{"compound": "Pt(111) without adsorbates", "system": "one impact of a neutral 4 eV Xe atom, approach at 45° from perpendicular, extrapolated incoming path passing two first-layer Pt atoms at 0.70 and 1.57 Å, target temperature 0 K", "method": "r2SCAN molecular dynamics", "remark": "one trajectory, not a mean", "greatest depth of the Xe (below the host's highest atom, negative above it) [Å]": -1.94, "closest approach of the projectile to any Pt atom [Å]": 2.34, "greatest recoil energy of any of the slab's Pt atoms [eV]": 0.53}